Calculated properties

1. NiSi2 (space group #225), silver substitutional on nickel (Ag_Ni): optB86b-vdW on r²SCAN geometries (remark: not checked against measurements) heat of solution of silver (references: bulk Ag and bulk Ni) 3.40 eV